First-principles data

When the reaction Ru(EtCp)2 → Ru(EtCp)* + EtCp* (Ru(EtCp)2 = bis(ethylcyclopentadienyl)ruthenium) at a full inhibitor layer of bis(dimethylamino)dimethylsilane (bound by SiMe2(NMe2)2 → SiC4H12N* + C2H6N*; 1.3 per nm²) on bare W(110) (1.48 nm² cell) is calculated with optB88-vdW//r2SCAN+rVV10 (remark: not checked against measurements; the inhibitors move aside, over an unknown barrier), the ΔEr for forming the adsorbed products from the non-interacting reactants is 0.36 eV.
We ran rev-vdW-DF2 on the reaction Ru(EtCp)(dmpd)* → Ru(cyclo[C(CH2CH2)CHCHCHCH])(dmpd)* + H* on Ru(10-11) (dmpd: 2,4-dimethylpentadienyl) (remark: this method puts whole depositions too far uphill) and found that its ΔE of reaction with adsorbates at infinite separation is -3.53 eV.
We ran optB88-vdW//r2SCAN+rVV10 on the reaction C2H3O2* + H2O → AcOH + OH* at a full inhibitor layer of acetic acid (bound by AcOH + OH* → C2H3O2* + H2O; 3.4 per nm²) on amorphous SiO2 with 4.1 OH per nm² (1.45 nm² cell) (remark: r2SCAN+rVV10 missed its lab check on layers' densities and losses; one patch of a glass that a learned potential made; the slab has a lower form) and found that its ΔEr for forming the adsorbed products from the non-interacting reactants is -0.54 eV, its net reaction energy with reactants and products at infinite separation is 0.23 eV and its gaseous product desorption energy is 0.77 eV.
When the reaction BuPO3H2 → O2P(OH)Bu* + H* (by O-H scission; BuPO3H2 = butylphosphonic acid) on a-WO3 surface (4.1 OH nm⁻²) representing the native oxide of tungsten (1.46 nm² surface unit cell) is calculated with HSE06-D3(BJ)//r2SCAN+rVV10 (remark: not checked against measurements; one patch of a glass that a learned potential made; the product is barely a minimum), the ΔEr for forming the adsorbed products from the non-interacting reactants is -1.23 eV.
When decomposition of adsorbed C2H5 to adsorbed CH3 and adsorbed CH2 on the Rh(211) surface is calculated with r2SCAN+rVV10//rev-vdW-DF2 (remark: not checked against measurements; the slab's lower magnetic state isn't used), the ΔE of reaction with adsorbates at infinite separation is -0.09 eV.
When N2* → 2 N* on the Al-terminated (110) surface of Al3Ta is calculated with r2SCAN+rVV10//rev-vdW-DF2 (remark: not checked against measurements), the ΔE of reaction with adsorbates at infinite separation is -1.70 eV.
We ran RPBE//rev-vdW-DF2 on the surface reaction Ti(C2H4)F3(a) → TiF3(a) + C2H4(a) over Al-terminated TiAl(110) (γ phase) (remark: this method puts whole depositions too far uphill; may include the slab's own magnetism) and found that its ΔE of reaction with adsorbates at infinite separation is 0.85 eV.
When the reaction AlH(CH3)2Cl* + Ti(CH3)Cl2* → Al(CH3)2Cl* + TiH(CH3)Cl2* on the Al-terminated Al3Ti(110) surface is calculated with RPBE//rev-vdW-DF2 (remark: this method puts whole depositions too far uphill; an adsorbate has partly split), the ΔE of reaction with adsorbates at infinite separation is -0.26 eV.
We ran optB88-vdW//rev-vdW-DF2 on CH3O* -> CH3* + O* on RhSi(011) with the MnP structure, Si-terminated, in the b < a < c setting (remark: not checked against measurements) and found that its ΔE of reaction with adsorbates at infinite separation is 0.10 eV.
When the reaction O2* → 2 O* on Ir(111) precovered with 9.7 O per nm² (1.03 nm² cell) is calculated with r2SCAN+rVV10//rev-vdW-DF2 (remark: not checked against measurements; the layer rearranges into a higher form than its reference, and a lower one may exist; the search may have missed a lower arrangement of the layer), the ΔE of reaction with adsorbates at infinite separation is -1.45 eV.
When the reaction Si-O + HCl → Si-Cl + H-O of one molecule with one Si-O bond in amorphous phase of Si2N2O (representative scissile bond of 1.6 Å, attacked Si center bearing 3 O and 1 N, departing O 2-fold coordinated by Si with a bond angle of 145°) is calculated with r2SCAN on r2SCAN+rVV10 geometries (remark: the same calculation in r2SCAN+rVV10 missed its lab check on reaction energies; a learned potential made the glass; other bonds change too; the attacked bond doesn't fully break), the energy change on reaction, starting from the free gas and the gas-free glass (negative when favoured) is 1.99 eV.
When the Al(CH2CHCH2)Cl2* fragmentation step giving AlCl2* + CH2CHCH2* on a RhAl(110) slab with an Al/Rh mixed termination is calculated with optB88-vdW//rev-vdW-DF2 (remark: this method puts whole depositions too far uphill), the ΔE of reaction with adsorbates at infinite separation is -0.31 eV.
When the reaction SiCl2OCH(CH2N(CH3)2)(CH3)* → dmap* + SiCl2* on Si-terminated NiSi2(111) (dmap: 1-dimethylamino-2-propoxide) is calculated with RPBE//rev-vdW-DF2 (remark: not checked against measurements), the ΔE of reaction with adsorbates at infinite separation is 0.04 eV.
When dissociation of adsorbed CH3O into adsorbed HCHO and an adsorbed H atom on Si-terminated IrSi(011) (axes b < a < c) is calculated with rev-vdW-DF2 (remark: not checked against measurements), the ΔE of reaction with adsorbates at infinite separation is 0.35 eV.
We ran ωB97M-V//r2SCAN+rVV10 on the reaction O-H* + SiMe(NMe2)3 → O-SiMe(NMe2)2* + HNMe2 (SiMe(NMe2)3 = tris(dimethylamino)(methyl)silane) on amorphous Al2O3 with 7.2 OH/nm² (1.11 nm² surface unit cell) (remark: not checked against measurements; one patch of a glass that a learned potential made; the gaseous product is hardly bound there; the slab has a lower form) and found that its ΔEr for forming the adsorbed products from the non-interacting reactants is -0.61 eV.
We ran r2SCAN+rVV10 on the reaction SiH2Cl* + H* → SiH2* + HCl(g) (elimination from an adsorbed fragment; the group's Cl leaves with the other site's H, and its Si atom bonds to that site) at neighbouring atoms of two dimers in one row (Si-SiH2Cl and Si-H) on 2×1-reconstructed Si(001), otherwise H-terminated (surface cell area 2.36 nm²) (remark: not checked against measurements) and found that its reaction energy to the separated products is 2.05 eV, its ΔEr to the adsorbed product state, prior to desorption is 1.85 eV and its ΔE_des of the gaseous product is 0.20 eV.
When the Co(0001)-mediated conversion of the BOC(CH3)(CHC(CH3)(O)) adsorbate to acetylacetonate and B adspecies (acac: acetylacetonate) is calculated with rev-vdW-DF2 (remark: not checked against measurements), the ΔE of reaction with adsorbates at infinite separation is 0.76 eV.
We ran rev-vdW-DF2//r2SCAN+rVV10 on the etch step *CuCl + *Cl → CuCl2(g) (the Cu is an adatom, and takes Cl from the terrace) on Cu(111) bearing 1.1 terrace Cl per nm² (surface unit cell of 0.88 nm²) (remark: not checked against measurements; its electronic state is in doubt; the open-shell product is less sure) and found that its reaction energy to the separated products is 2.75 eV and its energy change on desorption of the gaseous product is 2.92 eV.
We ran RPBE//rev-vdW-DF2 on the reaction SiI* → I* + Si* on Si-terminated Mo3Si(110) (remark: not checked against measurements) and found that its ΔE of reaction with adsorbates at infinite separation is -0.11 eV.
We ran r2SCAN+rVV10 on the reaction Sn (adatom) + In (top layer) → Sn (top layer) + In (adatom) (an adatom's exchange into the top layer) on clean InAs(110) surface (surface cell area 1.57 nm²) (remark: not checked against measurements) and found that its reaction energy (negative = exothermic) is -0.43 eV.
We ran r2SCAN+rVV10//rev-vdW-DF2 on the elementary step CH2CO* + O* → CHCO* + OH* on Mo(110) (remark: not checked against measurements) and found that its ΔE of reaction with adsorbates at infinite separation is 0.52 eV.
When the reaction Si-H* + HfCl4 → Si-Cl* + HfHCl3 on β-Si3N4(0001) with 6.0 Si-H and 6.0 NH per nm² (1.50 nm² cell) is calculated with optB88-vdW//r2SCAN+rVV10 (remark: not checked against measurements), the ΔEr for forming the adsorbed products from the non-interacting reactants is 0.30 eV, the net reaction energy with reactants and products at infinite separation is 1.03 eV and the gaseous product desorption energy is 0.73 eV.
When the reaction La-O + H2O → La-OH + H-O of one molecule with one La-O bond in amorphous phase of La2Si2O7 (for cleavage of one typical La–O bond of length 2.64 Å, La center bound to 8 O, departing O bound to 1 Si and 3 La, angles at O of 94°, 98° and 113° to the bond) is calculated with r2SCAN+rVV10 (remark: this method missed its lab check on reaction energies; a learned potential made the glass; other bonds change too; the search is unsure in glasses with a metal; the attacked bond doesn't fully break), the energy change on reaction, starting from the free gas and the gas-free glass (negative when favoured) is -0.31 eV.
We ran r2SCAN+rVV10//rev-vdW-DF2 on the reaction Mo((CH3)3CNH)(NH)* → Mo(NH)* + (CH3)3CNH* on Mo/N-terminated β-Mo2N(001) (remark: this method puts whole depositions too far uphill; the program warned about an electronic state) and found that its ΔE of reaction with adsorbates at infinite separation is 1.11 eV.
We ran r2SCAN+rVV10 on the reaction Si-H + HCl → Si-Cl + H2 of one molecule with one Si-H bond in a-SiC:H (42 at.% H, Si40C44H60) (mean from a sample of 3 typical bonds) (remark: this method missed its lab check on reaction energies; the glass is a bond-switching model) and found that its reaction energy E_rxn (w.r.t. the isolated molecule and bare glass, by-product outgassed, negative if downhill) is -0.31 eV.
When the reaction Ti(Cp)* + H* → Ti* + CpH* on Si-terminated C54-TiSi2(111) is calculated with RPBE//rev-vdW-DF2 (remark: this method puts whole depositions too far uphill), the ΔE of reaction with adsorbates at infinite separation is 2.12 eV.
We ran r2SCAN+rVV10 on the reaction SiH2(g) → SiH2* (addition to dangling bonds; the Si atom bridges the two sites) at two neighbouring atoms of a step's edge (bare C and bare C) on H-covered 4H-SiC(0001) with bilayer steps, apart from the reacting sites (surface cell area 2.62 nm²) (remark: not checked against measurements; a structure isn't fully relaxed) and found that its overall reaction energy, from the separated reactants to the product is -4.12 eV.
When the reaction [C6H6N]* + WF6 → F* + [C6H6N]WF5 at a full inhibitor layer of aniline (bound by aniline → C6H6N* + ½ H2; 4.5 per nm²) on pristine TiN(100) (1.78 nm² surface unit cell) is calculated with rev-vdW-DF2//r2SCAN+rVV10 (remark: not checked against measurements; other bonds change too), the net reaction energy with reactants and products at infinite separation is 0.10 eV.
We ran rev-vdW-DF2//r2SCAN+rVV10 on the reaction O-[C6H11]* + HfCp(NMe2)3 → O-Hf(C5H5)(NMe2)2* + [C6H11]NMe2 (HfCp(NMe2)3 = (cyclopentadienyl)tris(dimethylamido)hafnium) at a full inhibitor layer of 3-hexyne (bound by hexyne + H* → C6H11*; 2.5 per nm²) on amorphous HfO2 with 6.7 OH/nm² (1.19 nm² surface unit cell) (remark: not checked against measurements; one patch of a glass that a learned potential made; the separated products may be too high) and found that its net reaction energy with reactants and products at infinite separation is -0.18 eV.
When the reaction SiIN(CH3)2* → SiN(CH3)2* + I* on Si-terminated NbSi2(10-12) is calculated with RPBE//rev-vdW-DF2 (remark: not checked against measurements), the ΔE of reaction with adsorbates at infinite separation is -0.79 eV.
We ran rev-vdW-DF2 on the reaction Al(CH3)(Cp)* → Al(Cp)* + CH3* on Al/Sc-terminated Al3Sc(111) (remark: this method puts whole depositions too far uphill) and found that its ΔE of reaction with adsorbates at infinite separation is -0.03 eV.
We ran optB88-vdW//rev-vdW-DF2 on the reaction Ni(CH3CH(CH2)CH3)(tmeda)Cl* → Ni(tmeda)Cl* + CH3CH(CH2)CH3* on Al/Ni-terminated NiAl(110) (tmeda: tetramethylethylenediamine) (remark: this method puts whole depositions too far uphill) and found that its ΔE of reaction with adsorbates at infinite separation is -0.72 eV.